DFT results

| crystal | space group | system | theory | remark | result |
|---|---|---|---|---|---|
| single Co adatom on the Cu(111) surface alloy with 25 at.% Ge in the outermost layer | - | - | transition-state theory on RPBE with r2SCAN+rVV10's prefactor | not checked against measurements; the added element's arrangement is assumed; only a scale, as the barrier is under 3 kT | rate per path of hopping in the easiest direction (100 °C) 1.3e+11 s⁻¹; rate per path of hopping in the easiest direction (250 °C) 2.9e+11 s⁻¹; rate per path of hopping in the easiest direction (400 °C) 4.6e+11 s⁻¹ |
| zincblende InP | No. 216 | V_P–N_P, charge -1, C1 symmetry, local vibrational mode: the 2nd highest of 3 | HSE06 at r2SCAN's lattice | - | harmonic wavenumber (64-site cell, one k-point) 463 cm-1 |